DFT results

Crystal; Symmetry; System; Theory; Remark; Result
CaRb2Se4Zn2; C2/m; (010) slab, 4.1 Å thick film; BEEF-vdW; doubtful: it includes the strain energy of another functional's geometry; γ_surf 0.32 J/m2
Al5Sc6Zn; Cmmm; -; DFT (r2SCAN); -; DOS within ~0.4 eV of EF 0.462 states/eV per atom
AlF6Ir; R-3; neutral V_F, simulation box of 32 atoms; DFT (r2SCAN); -; "total spin moment per cell 1 Bohr magnetons; maximum site-projected spin moment 0.540 Bohr magnetons"
Sn2ZnO3; Pmmn; -; DFT (LDA); -; CBM effective mass 0.35 mₑ
Cu2GeS2Se; Imm2; -; SevenNet-0 (machine-learned potential); -; bulk modulus B0 67 GPa
In3AlN3P; Cm; (010) surface, 10.7 Å film; hybrid DFT (HSE06); -; theoretical minimum direct energy gap 1.080 eV
Ca2LaO6Ta; C2/m; (010) slab, 8.8 Å thick film; DFT-PBEsol; doubtful: the cells may differ in a second way, such as a distortion that only some of them made, so their differences needn't come from the stated change; γ_surf 1.30 J/m2
LuRh2 Laves phase; -; neutral N_i, Lu-rich limit, 24-atom supercell; hybrid DFT (HSE06); doubtful: it includes the strain energy of another functional's geometry; formation enthalpy 0.99 eV